{"compound": "Al2Se3", "space_group": "Pna2_1", "system": "+0.8% strain applied along the [100] axis", "method": "r²SCAN", "remark": "doubtful", "CBM effective mass [m_0]": 0.17}
{"compound": "Cd2HgZnTe4", "space_group": "Cm", "method": "GGA-PBEsol", "CBM effective mass [m_0]": 0.03}
{"compound": "Pb2NiWO6", "space_group": "C2/m", "method": "GGA-PBEsol", "remark": "doubtful", "CBM effective mass [m_0]": 0.71}
{"compound": "C6Br6", "space_group": "P2_1/c", "system": "-1.5% biaxial strain parallel to (100)", "method": "N12", "CBM effective mass [m_0]": 0.66}
{"compound": "LuHfNO2", "space_group": "Imma", "method": "r²SCAN", "CBM effective mass [m_0]": 0.43}
{"compound": "Rb3TcO4", "space_group": "I-42m", "system": "-2% strain applied along the [100] axis", "method": "r²SCAN", "CBM effective mass [m_0]": 1.63}
{"compound": "MgCoAl4O8", "space_group": "F-43m", "method": "HLE17", "remark": "doubtful", "CBM effective mass [m_0]": 3.80}
{"compound": "SiO2", "space_group": "P2_1/c", "expt.": "SiO2 (amorphous): electron mass 0.5 m_e (film, tunnelling effective mass, thermally grown thin oxide, Fowler-Nordheim tunnelling)", "method": "HSE", "CBM effective mass [m_0]": 0.57}